According to HSEsol, the (110) face of Pb2S3Se3Sn4 (P2/m) (3.6 Å thin film) has an electron affinity of 3.96 eV.

According to N12-SX, the (11-20) face of Cd2P2Ra (P-3m1) (6.6 Å thin film) has an electron affinity of 2.77 eV.

According to DFT-LDA, the (001) face of Ag2GeK2S4 (Fddd) (20.7 Å thin film) has an electron affinity of 3.40 eV.

According to DFT-LDA, a two-dimensional structure of Mo3S2Se4 (Cm) (layer count 1) (remark: doubtful) has an electron affinity of 4.06 eV.

According to r2SCAN meta-GGA, the (010) face of BiO6Pb2Sc (P21/c) (8.8 Å thin film) has an electron affinity of 4.72 eV.

At the r2SCAN meta-GGA level, the (010) face of AlIn4P2Sb3 (Imm2) (4.4 Å thin film) shows an electron affinity of 3.98 eV.

According to HSE03, the (010) face of AsGaIn2P2 (Cm) (4.1 Å thin film) has an electron affinity of 3.42 eV.

At the HSE06 hybrid DFT level, the (010) face of InSTe (P21/c) (10.4 Å thin film) shows an electron affinity of 4.39 eV.

According to HSE06 hybrid DFT, the (11-20) face of FeINaO6 (P312) (5.0 Å thin film) has an electron affinity of 5.14 eV.

According to HSE06 hybrid DFT, the (110) face of Pb3SSeTe (P21/m) (7.7 Å thin film) has an electron affinity of 3.22 eV.

At the HISS level, the (010) face of Cd3SeTe4Zn2 (Imm2) (8.8 Å thin film) shows an electron affinity of 3.60 eV.

According to TM, the (100) face of BiCsMg (P4/nmm) (5.0 Å thin film) has an electron affinity of 1.58 eV.

According to HISS, the (110) face of CoH6LaSr (F-43m) (10.3 Å thin film) (remark: doubtful) has an electron affinity of 2.56 eV.

At the DFT-LDA level, the (100) surface of SnGe2 (I-4m2) (8.4 Å film, hydrogen-capped) shows an electron affinity of 4.14 eV.

At the MGGAC level, a two-dimensional structure of In2SeTe (Cm) (4-layer slab) (remark: doubtful) shows an electron affinity of 3.98 eV.

At the DFT (PBEsol) level, the (010) face of AlCuSeTe (Cc) (16.3 Å thin film) shows an electron affinity of 4.40 eV.

According to DFT (PBEsol), the (11-20) surface of Hf2ZrSiC4 (P3m1) (8.7 Å film) has an electron affinity of 2.72 eV.

At the r2SCAN meta-GGA level, the (100) face of Cd2Hg2Se5Zn (I-4m2) (8.5 Å thin film) shows an electron affinity of 4.50 eV.

At the HISS+SOC level, a sheet of SiTe (Cmc21) (1 layer) shows an electron affinity of 3.65 eV.

According to rMS-RPBEl, a sheet of Bi2S2Se has an electron affinity of 5.09 eV.

According to SG4, the (100) surface of gamma-TeO2 (P212121) (4.3 Å film) has an electron affinity of 2.41 eV.

According to sX-LDA, a sheet of MnPt2Se6 (remark: doubtful) has an electron affinity of 5.36 eV.

At the r2SCAN meta-GGA level, the (010) surface of Cu2HgSiSeTe3 (Cm) (12.8 Å film) (remark: doubtful: the cells may differ in a second way, such as a distortion that only some of them made, so their differences needn't come from the stated change) shows an electron affinity of 4.74 eV.

According to r2SCAN meta-GGA, a (11-20) film of FrLuS2 (about 8 Å thick (on the ordered crystal's own axes), with Cs for the outermost Fr) has an electron affinity of 1.61 eV.